Relaxed structures from a DFT study of InAlP2 (P-4m2) with Be on 3.12% of the In sites (3.4×10²⁰ cm⁻³); ordered alloy, periodic array of neutral dopants, at the undoped r2SCAN lattice

They can include metastable forms, forms that only their symmetry keeps from distorting, and reference structures, such as a clean host or a free molecule. Many lattices were held, and may come from another functional.

A doped cell (32 Al, 1 Be, 31 In and 64 P atoms), relaxed in r2SCAN on the undoped crystal's lattice:
128
Lattice="16.0655 0 0 0 16.0655 0 8.0328 8.0328 11.3876" pbc="T T T"
Be 0 0 0
In 16.066 3.922 0.031
In 4.006 4.006 0
In 12.059 4.006 0
In 4.013 8.033 0.002
In 8.033 8.033 0
In 12.053 8.033 0.002
In 16.066 8.033 0.007
In 4.006 12.059 0
In 12.059 12.059 0
In 16.066 12.144 0.031
P 16.066 1.782 1.395
P 16.066 14.283 1.395
P 4.008 1.998 1.55
P 12.058 1.998 1.55
P 16.066 5.995 1.54
P 16.066 10.07 1.54
P 4.008 14.068 1.55
P 12.058 14.068 1.55
P 8.033 2.006 1.555
P 4.015 6.022 1.553
P 8.033 6.023 1.553
P 12.051 6.022 1.553
P 4.015 10.044 1.553
P 8.033 10.042 1.553
P 12.051 10.044 1.553
P 8.033 14.059 1.555
Al 6.015 2.007 2.842
Al 10.051 2.007 2.842
Al 14.115 1.975 2.781
Al 18.016 1.975 2.781
Al 6.022 6.025 2.849
Al 10.043 6.025 2.849
Al 14.065 6.018 2.845
Al 18.067 6.018 2.845
Al 6.022 10.041 2.849
Al 10.043 10.041 2.849
Al 14.065 10.048 2.845
Al 18.067 10.048 2.845
Al 6.015 14.059 2.842
Al 10.051 14.059 2.842
Al 14.115 14.09 2.781
Al 18.016 14.09 2.781
P 6.022 4.015 4.142
P 10.043 4.015 4.142
P 14.067 3.993 4.115
P 18.065 3.993 4.115
P 6.024 8.033 4.145
P 10.041 8.033 4.145
P 14.056 8.033 4.14
P 18.075 8.033 4.14
P 6.022 12.05 4.142
P 10.043 12.05 4.142
P 14.067 12.073 4.115
P 18.065 12.073 4.115
P 6.023 16.066 4.141
P 10.042 16.066 4.141
P 14.059 16.066 4.131
P 18.072 16.066 4.131
In 8.033 4.025 5.699
In 12.059 4.026 5.694
In 16.066 4.016 5.682
In 20.072 4.026 5.694
In 8.033 8.033 5.704
In 12.049 8.033 5.706
In 16.066 8.033 5.694
In 20.082 8.033 5.706
In 8.033 12.04 5.699
In 12.059 12.04 5.694
In 16.066 12.049 5.682
In 20.072 12.04 5.694
In 8.033 16.066 5.694
In 12.058 16.066 5.688
In 16.066 16.066 5.683
In 20.073 16.066 5.688
P 16.066 6.023 7.247
P 16.066 10.043 7.247
P 8.033 14.056 7.246
P 12.048 14.055 7.245
P 16.066 14.057 7.243
P 20.083 14.055 7.245
P 8.033 18.075 7.246
P 12.048 18.076 7.245
P 16.066 18.074 7.243
P 20.083 18.076 7.245
P 8.033 6.027 7.256
P 12.025 6.034 7.273
P 20.106 6.034 7.273
P 8.033 10.039 7.256
P 12.025 10.032 7.273
P 20.106 10.032 7.273
Al 14.05 6.032 8.542
Al 18.081 6.032 8.542
Al 14.05 10.034 8.542
Al 18.081 10.034 8.542
Al 10.039 14.048 8.546
Al 22.092 14.048 8.546
Al 14.057 14.055 8.539
Al 18.074 14.055 8.539
Al 10.039 18.083 8.546
Al 14.057 18.076 8.539
Al 18.074 18.076 8.539
Al 22.092 18.083 8.546
Al 10.008 6.083 8.607
Al 22.123 6.083 8.607
Al 10.008 9.983 8.607
Al 22.123 9.983 8.607
P 14.028 8.033 9.848
P 18.103 8.033 9.848
P 10.031 12.041 9.838
P 14.054 12.048 9.835
P 18.077 12.048 9.835
P 22.1 12.041 9.838
P 10.039 16.066 9.833
P 14.056 16.066 9.834
P 18.075 16.066 9.834
P 22.092 16.066 9.833
P 10.031 20.09 9.838
P 14.054 20.084 9.835
P 18.077 20.084 9.835
P 22.1 20.09 9.838
P 9.815 8.033 9.993
P 22.316 8.033 9.993
In 11.955 8.033 11.357
In 16.066 8.033 11.381
In 20.176 8.033 11.357
In 16.066 12.046 11.386
In 16.066 20.085 11.386
